First-principles data

Compound & Case & Functional & Remark & Result \\
\hline
gallium arsenide (GaAs) & point defect Ge$_{\mathrm{As}}$, charge -1, no free-carrier scattering, 1e20 defects/cm³ & r2SCAN + T-matrix and Boltzmann transport & this method missed its lab check on dopants that give free carriers; the defect's scattering is probably a little low; the change in the bonds probably reaches beyond the atoms calculated & lattice thermal conductivity κ$_{L}$ at 300 K including only the force-constant perturbation of the defect 39.6 W/m-K \\
indium arsenide (InAs) & point defect Te$_{\mathrm{As}}$, charge +1, no free-carrier scattering, 1e20 defects/cm³ & r2SCAN + T-matrix and Boltzmann transport & this method missed its lab check on dopants that give free carriers; the defect's scattering is probably a little low; the host's gap nearly or wholly closes in this functional & k$_{L}$ (T = 300 K, boundary scattering length 20 nm) 2.97 W/m-K; k$_{L}$ (T = 300 K, boundary scattering length 100 nm) 6.15 W/m-K; k$_{L}$ (T = 300 K, boundary scattering length 1000 nm) 11.7 W/m-K \\